| Formula | Space group | Theory | Result |
|---|---|---|---|
| Ce2Mn8Al9 | R-3m | r²SCAN | calculated bandgap 0.00 eV |
| Y2NiCoO6 | P21/c | r²SCAN+U | maximum local moment m$_{max}$ 1.56 Bohr magnetons; magnetic polarization J 0.33 T; energy by which FM order is favored over the best competing order 18 meV per magnetic atom |